Within PBEsol, InAlO₃ (#160) ((101̄0) in-plane biaxial strain of -2.25%) is found to have a calculated lowest direct bandgap of 2.400 eV. Within PBEsol, CaTe (Pm-3m) is found to have a ΔE relative to the B1 phase of 289.9 meV per atom.